Calculated properties

| compound | symmetry | method | rigidity modulus [GPa] | elastic modulus [GPa] |
|---|---|---|---|---|
| CdGa₂SiN₄ | I4̄2m | DFT (r2SCAN) | 102 | 261 |
| lead chromium zirconium oxide Pb₁₆CrZr₁₅O₄₈ | P1 | DFT (r2SCAN) | 50 | 126 |
| CaNiIn2 | Cmcm | DFT-PBEsol | 34 | 87 |
| Ti₈C₃N₂ | R3̄m | DFT (r2SCAN) | 110 | 276 |
| Sr16Ni15PdO48 | Cm | r²SCAN+U | 50 | 128 |
| intermetallic Fe₃Co₃Sn₂ | Pmmm | DFT (r2SCAN) | 80 | 204 |
| zirconium tantalum carbide Zr₅TaC₆ | C2/m | DFT (r2SCAN) | 190 | 454 |
| Be₈MnAl₇Si₈N₂₄ | P1 | DFT (r2SCAN) | 149 | 362 |